Computed values

Calculations on a (0001) film of Cu3Sn (about 9 Å thick) with r²SCAN+D3(BJ) yield a work function Φ of 4.48 eV.
Calculations on Hf$_{2}$Ti$_{2}$NbN$_{5}$ in R3m with DFT (PBEsol) yield a formation enthalpy of -1.74 eV atom⁻¹.
With DFT (PBEsol), we obtain for the (110) surface of Ti in Fm-3m (5.7 Å film) a N(E) within ~0.2 eV of E$_{F}$ of 1.802 states/eV per atom.
Calculations on the (11-20) face of Ga$_{3}$AlSb$_{4}$ in P3m1 (t$_{film}$ = 8.6 Å) with DFT (PBEsol) yield a γ$_{surf}$ of 0.50 J m-2.
Calculations on a neutral tellurium-on-selenium antisite (Te$_{\mathrm{Se}}$) (site 1 of 2) in a sheet of MoSeTe (36 atoms per supercell, pure elements as reference) with PET-OMAD-S (machine-learned potential) yield a formation enthalpy of 0.45 eV.
Calculations on Ge$_{9}$SnSi$_{2}$ in Cm with GFN1-xTB (tight binding) yield an average volume per atom of 24.4 Å^3/atom.
Calculations on a thin (110)-oriented layer of Ca (about 10 Å thick, with strontium in place of the outermost calcium) with PW91 yield a N(E) within ~0.2 eV of E$_{F}$ of 1.451 states/eV per atom.
With DFT (PBEsol), we obtain for sodium replacing potassium (Na$_{\mathrm{K}}$) (site 2 of 3) in K$_{3}$SbO$_{4}$ in P2/c (1-in-12 replacement) a cell length a of 6.493 Å, a lattice parameter b of 7.256 Å, a unit-cell edge length c of 5.659 Å, an average of the 6 shortest interatomic distances from the doping site of 2.573 Å and a relative change in mean atomic volume of -2.095 %.
Calculations on a 2D form of InSe in R3m (3 layers thick) with HSE06@PBE yield an ionisation energy of 5.82 eV.
Calculations on Ba substituting for K in KLiTe in P4/nmm (1 in 8) with HSEsol (remark: doubtful: the moment doesn't fit the electron count, so bands are partly filled on this k-mesh) yield a theoretical largest eigenvalue gap in the neighborhood of the Fermi level of 3.100 eV, a theoretical HOMO-LUMO gap of 0.000 eV, a net spin magnetic moment per cell of 0.750 μ_B and a largest local spin magnetic moment μ$_{spin}$ of 0.137 μ_B.
Calculations on Ga$_{4}$AlPAs$_{4}$ in P1 with PW91 yield a theoretical largest eigenvalue gap in the neighborhood of the Fermi level of 0.540 eV and a theoretical HOMO-LUMO gap of 0.540 eV.
With DFT (LDA), we obtain for AlIn$_{3}$P$_{4}$ in P-43m (remark: doubtful: it includes the strain energy of another functional's geometry) a mixing enthalpy with respect to F-43m InP and F-43m AlP of 6.890 meV atom⁻¹.
With DFT (PBEsol), we obtain for Hf$_{2}$N$_{2}$S in P6$_{3}$/mmc a hole eff. mass (directional harmonic avg.) of 0.423 m0, a Voigt–Reuss–Hill shear modulus of 80.45 GPa, a Young's modulus E in the Hill approximation of 210.7 GPa, a C$_{11}$ of 304.2 GPa and a C$_{12}$ of 172.4 GPa.
Calculations on a sheet of CdI2-type MgI2 in P-3m1 (2 layers) with rev-vdW-DF2 yield a theoretical min. direct gap of 3.852 eV.
With DFT (PBEsol), we obtain for Mg$_{2}$Cd$_{2}$HgTe$_{5}$ in R3m a formation enthalpy of -0.50 eV atom⁻¹.
With DFT (r2SCAN), we obtain for ScInSi$_{2}$O$_{7}$ in C2 a hole eff. mass (directional harmonic avg.) of 2.268 m0.